GGA-PBEsol gives BaZnAsF [P4/nmm] (remark: doubtful: the k-mesh, or the interpolation on it, may be too coarse) a Voigt–Reuss–Hill shear modulus of 22.61 GPa, an isotropic Young's modulus in the Voigt–Reuss–Hill (VRH) scheme of 59.81 GPa and a C44 of 14.67 GPa.